Calculated properties

crystal & symmetry & case & functional & valence band maximum below the vacuum level [eV] & experiment \\
\hline
MgCdZn3Te5 & Imm2 & (100) surface, 8.8 Å film & r2SCAN & 5.54 & - \\
arsenic trioxide (As$_2$O$_3$) & C2, no. 5 & 2D form, 2 layers & r2SCAN+D3(BJ) & 6.17 & - \\
PbTe2 & Pa-3 & (001) surface, 7.6 Å film & LDA & 4.60 & - \\
NaTaN2 & I-42d & (110) surface, 3.8 Å film & LDA & 4.37 & - \\
AsGaIn$_2$P$_2$(010) surface & Cm, no. 8 & 10.2 Å film & r2SCAN+D3(BJ)-ATM & 5.29 & - \\
Al$_2$O$_6$SrTi(001) surface & C2/c, no. 15 & 8.3 Å film & HSE06 & 6.97 & - \\
zinc selenide (ZnSe) & P4$_2$/mnm, no. 136 & (101) facet, 10.4 Å film & HSE06 & 6.36 & ZnSe (F-43m): ionisation energy = 6.82 eV (vacuum-cleaved surface) \\
AuPSr(11$\bar{2}$0) surface & P$\bar{6}$m2, no. 187 & 8.5 Å film & vdW-DF2 & 3.20 & - \\